DFT results

formula & space group & system & theory & remark & result \\
\hline
4H-silicon carbide & P6$_3$mc & $\mathrm{Cl_{i}}$ migration, path: the lowest for long-range travel within one plane, charge -1 & r²SCAN & a rival form or path lies close; not checked against measurements & migration volume (positive if pressure raises the barrier) 1.3 Å3; rate of change of the diffusion barrier with equibiaxial tensile strain in the (001) plane 3 meV/%; min. dE_m/dε over orientations (uniaxial stress ∥ [100], tensile ε > 0) -10 meV/%; (∂E$_m$/∂ε)_max over orientations, uniaxial stress along [100], tension positive 24 meV/% \\
cubic Y2O3 & Ia-3 & C migration by the vacancy mechanism, path: the lowest for long-range travel, on O's site, paired with a vacancy of O, charge 0 & GGA-PBEsol & a rival form or path lies close; not checked against measurements & migration volume (positive if pressure raises the barrier) 9.1 Å3; minimum ∂E$_m$/∂ε$_{biax}$ over orientations, (001) plane, tensile strain positive -193 meV/%; highest slope of migration energy vs. tensile biaxial strain in the (001) plane among hop orientations 12 meV/%; min. dE_m/dε over orientations (uniaxial stress ∥ [110], tensile ε > 0) -92 meV/%; (∂E$_m$/∂ε)_max over orientations, uniaxial stress along [110], tension positive 16 meV/% \\